First-principles data

1. Pt3Tc (I4/mmm): r²SCAN ε_2^inter(3 eV) 22, ε_2^inter(5 eV) 5.6
2. LaNiP (P6_3/mmc): r²SCAN ε_2^inter(3 eV) 9.8, ε_2^inter(5 eV) 7.7
3. Sc5Sn3Zn (P6_3/mcm): r²SCAN ε_2^inter(3 eV) 10, ε_2^inter(5 eV) 11
4. IrMo5Nb6 (Immm): r²SCAN ε_2^inter(0.5 eV) 113, ε_2^inter(0.75 eV) 55, ε_2^inter(1 eV) 41, ε_2^inter(1.25 eV) 39, ε_2^inter(1.5 eV) 39, ε_2^inter(2 eV) 30
5. YScPtAg (P4mm): r²SCAN ε_2^inter(3 eV) 5.0, ε_2^inter(5 eV) 10
6. AlCCrY2 (P4/mmm): r²SCAN ε_2^inter(3 eV) 15, ε_2^inter(5 eV) 5.0
7. C2CuSnTi4 (P-6m2): r²SCAN ε_2^inter(0.5 eV) 43, ε_2^inter(0.75 eV) 42, ε_2^inter(1 eV) 41, ε_2^inter(1.25 eV) 27, ε_2^inter(1.5 eV) 17, ε_2^inter(2 eV) 20
8. AsSb (R3m): r²SCAN+rVV10 ε_2^inter(3 eV) 20, ε_2^inter(5 eV) 5.5
9. Al9Sc2Ta (P4/mmm): r²SCAN ε_2^inter(3 eV) 18, ε_2^inter(5 eV) 12
10. Au2Mg5Sr (Immm): r²SCAN ε_2^inter(3 eV) 5.1, ε_2^inter(5 eV) 2.3
11. As3GeTe3Y8 (R-3m): r²SCAN+rVV10 ε_2^inter(3 eV) 9.7, ε_2^inter(5 eV) 8.8
12. O2PtRh (R-3m): r²SCAN ε_2^inter(0.5 eV) 2.5, ε_2^inter(0.75 eV) 7.2, ε_2^inter(1 eV) 6.7, ε_2^inter(1.25 eV) 6.3, ε_2^inter(1.5 eV) 5.8, ε_2^inter(2 eV) 16
13. Bi4Pd15Zr (P4/mmm): r²SCAN ε_2^inter(3 eV) 13, ε_2^inter(5 eV) 7.5
14. Li2Nb2OsIrGa2 (P-4m2): r²SCAN ε_2^inter(3 eV) 17, ε_2^inter(5 eV) 21
15. Al3Au2Mg (Pmc2_1): r²SCAN ε_2^inter(0.5 eV) 117, ε_2^inter(0.75 eV) 68, ε_2^inter(1 eV) 47, ε_2^inter(1.25 eV) 30, ε_2^inter(1.5 eV) 19, ε_2^inter(2 eV) 21
16. Hf2Pd3 (Cmcm): r²SCAN ε_2^inter(3 eV) 10, ε_2^inter(5 eV) 15
17. Ba8Cu3In4N5 (Immm): r²SCAN+rVV10 ε_2^inter(0.5 eV) 10, ε_2^inter(0.75 eV) 5.0, ε_2^inter(1 eV) 5.8, ε_2^inter(1.25 eV) 8.5, ε_2^inter(1.5 eV) 11, ε_2^inter(2 eV) 10
18. Ca3Ir2Zn3 (Cmcm): r²SCAN ε_2^inter(3 eV) 9.5, ε_2^inter(5 eV) 4.6
19. Au6Zn5Sn (P2/m): r²SCAN ε_2^inter(3 eV) 8.3, ε_2^inter(5 eV) 3.7
20. Ca2LaOSn (P4/mmm): r²SCAN ε_2^inter(0.5 eV) 19, ε_2^inter(0.75 eV) 15, ε_2^inter(1 eV) 12, ε_2^inter(1.25 eV) 4.6, ε_2^inter(1.5 eV) 3.9, ε_2^inter(2 eV) 8.1
21. Sr3MgPd8 (R3m): r²SCAN ε_2^inter(0.5 eV) 58, ε_2^inter(0.75 eV) 37, ε_2^inter(1 eV) 30, ε_2^inter(1.25 eV) 28, ε_2^inter(1.5 eV) 29, ε_2^inter(2 eV) 16
22. AlCeH2Ir (P6_3/mmc): r²SCAN ε_2^inter(3 eV) 6.8, ε_2^inter(5 eV) 7.5
23. Sc4RhGa2Al (R-3m): r²SCAN ε_2^inter(0.5 eV) 41, ε_2^inter(0.75 eV) 37, ε_2^inter(1 eV) 32, ε_2^inter(1.25 eV) 24, ε_2^inter(1.5 eV) 22, ε_2^inter(2 eV) 18
24. Cu10InSr (Pmmm): r²SCAN ε_2^inter(0.5 eV) 81, ε_2^inter(0.75 eV) 57, ε_2^inter(1 eV) 43, ε_2^inter(1.25 eV) 28, ε_2^inter(1.5 eV) 20, ε_2^inter(2 eV) 12
25. SbSc2Se (R-3m): r²SCAN ε_2^inter(3 eV) 10, ε_2^inter(5 eV) 7.5
26. Nb5W4 (I4/mmm): r²SCAN ε_2^inter(0.5 eV) 82, ε_2^inter(0.75 eV) 47, ε_2^inter(1 eV) 37, ε_2^inter(1.25 eV) 27, ε_2^inter(1.5 eV) 24, ε_2^inter(2 eV) 24
27. Cu2MgSc (Fm-3m): r²SCAN ε_2^inter(3 eV) 9.3, ε_2^inter(5 eV) 8.2
28. In3Rh4Y (P4/mmm): r²SCAN ε_2^inter(3 eV) 13, ε_2^inter(5 eV) 8.0
29. HfPdTi (I4mm): r²SCAN ε_2^inter(3 eV) 13, ε_2^inter(5 eV) 10
30. BiGaIn2 (P4/mmm): r²SCAN+rVV10 ε_2^inter(0.5 eV) 123, ε_2^inter(0.75 eV) 85, ε_2^inter(1 eV) 51, ε_2^inter(1.25 eV) 52, ε_2^inter(1.5 eV) 39, ε_2^inter(2 eV) 22
31. CuIn4La (Cmcm): r²SCAN ε_2^inter(0.5 eV) 124, ε_2^inter(0.75 eV) 75, ε_2^inter(1 eV) 49, ε_2^inter(1.25 eV) 38, ε_2^inter(1.5 eV) 32, ε_2^inter(2 eV) 22
32. AlGa2Pd4Sr (R-3m): r²SCAN ε_2^inter(0.5 eV) 60, ε_2^inter(0.75 eV) 27, ε_2^inter(1 eV) 17, ε_2^inter(1.25 eV) 17, ε_2^inter(1.5 eV) 13, ε_2^inter(2 eV) 8.7